First-principles data

Ni3IrZn4 in Pmmm
functional: r2SCAN
electrons per atom (filled shells, Ni 3d): 9.1
band centre from the Fermi level (filled shells, Ni 3d): -1.66 eV
electrons per atom (filled shells, Ir 5d): 8.5
band centre from the Fermi level (filled shells, Ir 5d): -2.76 eV
electrons per atom (filled shells, Zn 3d): 10
band centre from the Fermi level (filled shells, Zn 3d): -7.30 eV

RaV12S16 in Cm
functional: r2SCAN
electrons per atom (filled shells, V 3d): 3.8
band centre from the valence band top (filled shells, V 3d): -1.99 eV
electrons per atom (filled shells, S 3p): 4.8
band centre from the valence band top (filled shells, S 3p): -4.01 eV

Sc2RuIn3 in P6_3/mmc
functional: r2SCAN
electrons per atom (filled shells, In 5p): 2.4
band centre from the Fermi level (filled shells, In 5p): -3.12 eV

TaNb in Cmmm
functional: r2SCAN
electrons per atom (filled shells, Ta 5d): 4.0
band centre from the Fermi level (filled shells, Ta 5d): -1.67 eV
electrons per atom (filled shells, Nb 4d): 4.3
band centre from the Fermi level (filled shells, Nb 4d): -1.67 eV

C10H18 in P2_1/c
functional: r²SCAN+rVV10
electrons per atom (filled shells, C 2p): 3.2
band centre from the valence band top (filled shells, C 2p): -4.03 eV
electrons per atom (filled shells, H 1s): 0.7
band centre from the valence band top (filled shells, H 1s): -4.50 eV

Sr3Pa2PuP6 in C2/m
functional: r²SCAN+rVV10
electrons per atom (filled shells, P 3p): 4.0
band centre from the Fermi level (filled shells, P 3p): -2.57 eV

AgMgCo2F8 in Amm2
functional: r²SCAN+U
electrons per atom (filled shells, Ag 4d): 9.4
band centre from the valence band top (filled shells, Ag 4d): -2.36 eV
electrons per atom (filled shells, Co 3d): 7.1
band centre from the valence band top (filled shells, Co 3d): -2.53 eV
electrons per atom (filled shells, F 2p): 5.7
band centre from the valence band top (filled shells, F 2p): -3.86 eV

IrPdGe2 in P2_1/m
functional: r2SCAN
electrons per atom (filled shells, Ge 4p): 2.6
band centre from the Fermi level (filled shells, Ge 4p): -4.09 eV